First-principles data

a-InGaZnO₄ at a low density of 4.75 g/cm³, O atom (of a hydroxyl; neighbours Ga at 1.87 Å (which has 4 O), In at 2.19 Å (6 O), In at 2.60 Å (5 O); H at 0.993 Å; 0.99 Å from the defect) at interstitial H (charge +1; as a hydroxyl; nearest metals Ga at 2.3 Å, Ga at 2.6 Å, In at 2.7 Å, Ga at 2.9 Å and Ga at 3.1 Å) by LAK on r2SCAN geometries (remark: such values missed their lab check; a learned potential made the glass; includes a lasting rearrangement of the glass) => C_Q(¹⁷O) -5.10 MHz, electric field gradient asymmetry parameter 0.67